DFT results

We ran rSCAN on CrB-type YGe and found that its atomic volume is 22.7 A^3/atom. When B3 BeTe (uniaxially strained by -2.25% along [110]) is calculated with PBEsol+D3(BJ)+SOC, the atomic volume is 21.0 A^3/atom. When In3Pd3Pt3Sc2Zr in Imm2 (under biaxial strain of -1% in the (100) plane) is calculated with GGA-PBEsol, the atomic volume is 17.1 A^3/atom. When In4Al3P6Bi in Cm is calculated with DFT-LDA, the atomic volume is 23.8 A^3/atom. We ran PET-MAD-S 1.6 (machine-learned potential) on NbTa4TiC6 in P3m1 and found that its atomic volume is 11.0 A^3/atom. We ran r²SCAN on Al2GaP3 in C2221 and found that its atomic volume is 20.4 A^3/atom. When KAlS2 in I-4m2 is calculated with OFR2, the atomic volume is 22.1 A^3/atom. We ran GGA-PBEsol on ordered Mg0.2Cd0.8S0.2Se0.8 in R3m and found that its atomic volume is 27.0 A^3/atom. When MoTi3Si2 in Fmm2 is calculated with MS-B86bl, the atomic volume is 15.2 A^3/atom. We ran GGA-PBEsol on AuAg2Hf in I4/mmm and found that its atomic volume is 17.5 A^3/atom. We ran SevenNet-l3i5 (machine-learned potential) on BaSiTeO6 in P-6c2 and found that its atomic volume is 14.4 A^3/atom. We ran r²SCAN on MgCsRbCl4 in I4mm and found that its atomic volume is 30.3 A^3/atom. We ran rev-vdW-DF2 on ZnCd5S4Te2 in Cm and found that its atomic volume is 28.2 A^3/atom. When TiZrNSe in P-6m2 is calculated with LAK, the atomic volume is 15.1 A^3/atom. We ran DFT-LDA on Au2PtTi in P4/mmm and found that its atomic volume is 15.8 A^3/atom. When Cu3NaS2 in P-3m1 is calculated with r²SCAN, the atomic volume is 20.6 A^3/atom.